DFT results

formula  system  functional  remark  anharmonic wavenumber ν̃_anh (Morse approximation) [cm-1]
(101) surface of α-cristobalite SiO2 with 4.9 Q³ silanols/nm²  band of the O-H stretch of hydrogen-bonded OH bonded to Si (one mode per cell) at the reacting site before the step O-HfCl3* + tBuOH → O-HfCl2(OtBu)* + HCl (earlier: HfCl4 binds at O-H and loses Cl as HCl), cell area 1.6 nm²  r2SCAN+rVV10  such values missed their lab check in r2SCAN+rVV10; rough for a hydrogen-bonded group  3417